* monoclinic LaYO4(010) surface (Cm), t_film = 7.9 Å: r2SCAN meta-GGA ionization energy 4.13 eV
* tetragonal Ca2ZrPd9 (P4/mmm), neutral Zr self-interstitial, supercell size: 24 atoms: HSE06 hybrid DFT (remark: doubtful: the cell, or its vacuum, may be too small for this result) electronic DOS in a window of about ±0.4 eV centered on the Fermi energy 0.275 states/eV per atom